Computed values

| Formula | Symmetry | Case | Method | Remark | Result |
|---|---|---|---|---|---|
| intermetallic Ni2ZnAl2 | P-3m1 | (0001)-oriented surface, 4.9 Å film | DFT (PBEsol) | doubtful | density of states within about 0.2 eV of the Fermi energy 0.485 states/eV per atom |
| intermetallic HfPtZn | Cmcm | - | r2SCAN meta-GGA | - | density of states within about 0.2 eV of the Fermi energy 0.360 states/eV per atom |
| intermetallic WIr3 | - | slab cut parallel to the (100) plane, about 9 Å thick ({0001} on the underlying hexagonal axes), with Ni for the outermost Ir | HISS | - | density of states within about 0.2 eV of the Fermi energy 0.519 states/eV per atom |
| intermetallic TiNbMnRu | - | slab cut parallel to the (110) plane, about 9 Å thick | r2SCAN meta-GGA | - | density of states within about 0.2 eV of the Fermi energy 0.693 states/eV per atom |
| intermetallic MgPrGa | P-62m | - | DFT (PBEsol) | - | density of states within about 0.2 eV of the Fermi energy 2.815 states/eV per atom; spin polarization near E_F 80.67 %; maximum spin magnetic moment on a single atom 2.087 Bohr magnetons |
| Zr8NO2 | - | (10-10) film, about 12 Å thick (on the ordered crystal's own axes) | DFT (PBEsol) | - | density of states within about 0.2 eV of the Fermi energy 0.953 states/eV per atom |
| intermetallic Ni2CuAl4 | R-3m | - | rev-vdW-DF2 | - | density of states within about 0.2 eV of the Fermi energy 0.343 states/eV per atom |
| intermetallic Ca4Ag2Ga | R-3m | (10-11)-oriented surface, 4.4 Å film | r2SCAN meta-GGA | - | density of states within about 0.2 eV of the Fermi energy 0.801 states/eV per atom |
| RuWO5 | Pmma | (100) surface, 5.8 Å film | HSE06 hybrid DFT | - | density of states within about 0.2 eV of the Fermi energy 0.450 states/eV per atom |
| rhodium silicide Rh5Si3 | Pbam | (010)-oriented surface, 5.1 Å film | OFR2 | - | density of states within about 0.2 eV of the Fermi energy 0.672 states/eV per atom |
| intermetallic MoPt2Cu | P4/mmm | (110)-oriented surface, 3.9 Å film | r2SCAN meta-GGA | doubtful | density of states within about 0.2 eV of the Fermi energy 1.052 states/eV per atom |
| dinickel silicide (Ni2Si) | Pmmn | (010)-oriented surface, 7.5 Å film | HSEsol | - | density of states within about 0.2 eV of the Fermi energy 0.322 states/eV per atom |
| intermetallic Ni2InSn2 | Pmmn | (100)-oriented surface, 8.8 Å film | r2SCAN meta-GGA | - | density of states within about 0.2 eV of the Fermi energy 0.433 states/eV per atom |
| intermetallic Rh3Ga | - | slab cut parallel to the (111) plane, about 13 Å thick, with Pt for the outermost Ga | r2SCAN meta-GGA | - | density of states within about 0.2 eV of the Fermi energy 1.067 states/eV per atom |
| yttrium carbide Y3C | R-3m | (11-20)-oriented surface, 5.3 Å film | optB88-vdW | - | density of states within about 0.2 eV of the Fermi energy 1.334 states/eV per atom |
| intermetallic Nb4VSn2 | R-3m | (0001)-oriented surface, 13.1 Å film | DFT-LDA | - | density of states within about 0.2 eV of the Fermi energy 0.837 states/eV per atom; maximum spin magnetic moment on a single atom 0.001 Bohr magnetons |
| Sc3Rh2PdGa3 | P-62m | (10-10) surface, 12.4 Å film | HSE06 hybrid DFT | doubtful | density of states within about 0.2 eV of the Fermi energy 0.571 states/eV per atom |
| intermetallic TaW2Mo | F-43m | (110)-oriented surface, 11.2 Å film | HISS+SOC | - | density of states within about 0.2 eV of the Fermi energy 0.443 states/eV per atom |
| intermetallic VCr | Imma | (110)-oriented surface, 5.8 Å film | OFR2 | - | density of states within about 0.2 eV of the Fermi energy 1.196 states/eV per atom |
| hafnium molybdenum silicide HfMoSi4 | P4/mmm | (110)-oriented surface, 6.8 Å film | TM | - | density of states within about 0.2 eV of the Fermi energy 0.639 states/eV per atom |
| Sc2Au2Zn3 | - | (100) film, about 9 Å thick (on the ordered crystal's own axes), with Cu for the outermost Au | HISS | - | density of states within about 0.2 eV of the Fermi energy 0.463 states/eV per atom |
| zirconium tantalum carbide ZrTaC2 | P4/nmm | (100)-oriented surface, 8.0 Å film | DFT (PBEsol) | - | density of states within about 0.2 eV of the Fermi energy 0.336 states/eV per atom |
| intermetallic TiW4 | I4/m | - | r2SCAN+rVV10 | - | density of states within about 0.2 eV of the Fermi energy 0.550 states/eV per atom |
| Sc3Mn2PdGe3 | Amm2 | (010) surface, 16.9 Å film | r2SCAN meta-GGA | not the ground state | density of states within about 0.2 eV of the Fermi energy 0.425 states/eV per atom; spin polarization near E_F 21.23 %; maximum spin magnetic moment on a single atom 4.110 Bohr magnetons |
| ZrTa2WC4 | - | (11-20) film, about 8 Å thick, with Hf for the outermost Ta | MS-PBEl | - | density of states within about 0.2 eV of the Fermi energy 0.378 states/eV per atom |
| intermetallic Ti3W3Al2 | R32 | - | HSE06 hybrid DFT | - | density of states within about 0.2 eV of the Fermi energy 0.683 states/eV per atom |
| NbNi2Al3 | P4/mmm | (110) surface, 4.0 Å film | HSE06 hybrid DFT | - | density of states within about 0.2 eV of the Fermi energy 0.306 states/eV per atom |
| intermetallic Mo2Al | P-3m1 | (10-11)-oriented surface, 11.0 Å film | HSE12s | - | density of states within about 0.2 eV of the Fermi energy 0.422 states/eV per atom |
| silver(II) sulfate (AgSO4) | I-4 | (100)-oriented surface, 5.9 Å film | MS-PBEl | - | density of states within about 0.2 eV of the Fermi energy 0.652 states/eV per atom |
| intermetallic Nb2Cu | P4/nmm | (100)-oriented surface, 8.1 Å film | r2SCAN+SOC | - | density of states within about 0.2 eV of the Fermi energy 0.736 states/eV per atom |
| SnSi4C3Ge2 | Imm2 | - | DFT-LDA | - | density of states within about 0.2 eV of the Fermi energy 0.165 states/eV per atom |
| intermetallic Au5Cu | - | slab cut parallel to the (100) plane, about 10 Å thick | BEEF-vdW | doubtful | density of states within about 0.2 eV of the Fermi energy 0.333 states/eV per atom |